Simulation summary

compound & case & theory & net unpaired spin on all aluminum atoms combined [electrons] & net unpaired spin on all oxygen atoms combined [electrons] & net unpaired spin on all yttrium atoms combined [electrons] \\
\hline
corundum (Al2O3) & pair made of the oxygen self-interstitial and aluminum-site yttrium (O_{i}–Y_{Al}), charge +1, spin 1/2, about C1 symmetry & PBEsol on HSE06 geometries & 0.01 & 0.99 & 0.00 \\